First-principles data

Within DFT-LDA, a sheet of HfTaSe2Te2 (space group Pm) (3 layers) is found to have a calculated band gap of 0.00 eV.